Simulation summary

When LaCa₆Sr [C2/m, monoclinic] is calculated with r²SCAN, the V_zz(Sr) is 1.59 ×10²¹ V/m², the quadrupole asymmetry parameter for strontium is 0.60, the unsigned quadrupole coupling constant (QCC) of Sr is 11.7 MHz, the highest ν_NQR(Sr) is 1.89 MHz, the V_zz(La) is -2.81 ×10²¹ V/m² and the quadrupole asymmetry parameter for lanthanum is 0.71.

We ran r2SCAN+rVV10 on CsLiTcBr6 [P312] and found that its V_zz(Br) is 32.8 ×10²¹ V/m², its quadrupole asymmetry parameter for bromine is 0.14, its unsigned quadrupole coupling constant (QCC) of Br is 245 MHz and its highest ν_NQR(Br) is 123 MHz.

We ran r²SCAN on In₃Sr₂Ge₂ [C2/m, monoclinic] and found that its V_zz(Sr) is 1.35 ×10²¹ V/m², its quadrupole asymmetry parameter for strontium is 0.66, its unsigned quadrupole coupling constant (QCC) of Sr is 9.93 MHz, its highest ν_NQR(Sr) is 1.60 MHz, its V_zz(Ge) is 6.43 ×10²¹ V/m² and its quadrupole asymmetry parameter for germanium is 0.76.

When Ti3NiIr2In2Al [Amm2] is calculated with r²SCAN, the V_zz(Ni) is -0.60 ×10²¹ V/m², the quadrupole asymmetry parameter for nickel is 0.97, the unsigned quadrupole coupling constant (QCC) of Ni is 2.36 MHz, the highest ν_NQR(Ni) is 1.35 MHz, the V_zz(In) is 8.70 ×10²¹ V/m² and the quadrupole asymmetry parameter for indium is 0.27.

When Cd₂SbBr [I4̄2d, tetragonal] is calculated with r2SCAN+rVV10, the V_zz(Br) is 3.91 ×10²¹ V/m², the quadrupole asymmetry parameter for bromine is 0.00, the unsigned quadrupole coupling constant (QCC) of Br is 29.2 MHz and the highest ν_NQR(Br) is 14.6 MHz.

We ran r²SCAN on CuRh₅ [Cm, monoclinic] and found that its V_zz(Cu) is -0.60 ×10²¹ V/m², its quadrupole asymmetry parameter for copper is 0.39, its unsigned quadrupole coupling constant (QCC) of Cu is 3.19 MHz and its highest ν_NQR(Cu) is 1.64 MHz.

When famatinite Cu₃SbS₄ [I4̄2m, tetragonal] is calculated with r²SCAN, the V_zz(Sb) is 0.52 ×10²¹ V/m², the quadrupole asymmetry parameter for antimony is 0.00, the unsigned quadrupole coupling constant (QCC) of Sb is 6.83 MHz, the highest ν_NQR(Sb) is 2.05 MHz, the V_zz(S) is 15.8 ×10²¹ V/m² and the quadrupole asymmetry parameter for sulfur is 0.06.

We ran r²SCAN on ZnSrOSe [P2₁2₁2₁, orthorhombic] and found that its V_zz(Sr) is -7.83 ×10²¹ V/m², its quadrupole asymmetry parameter for strontium is 0.18, its unsigned quadrupole coupling constant (QCC) of Sr is 57.7 MHz, its highest ν_NQR(Sr) is 9.60 MHz, its V_zz(Zn) is -4.95 ×10²¹ V/m² and its quadrupole asymmetry parameter for zinc is 0.48.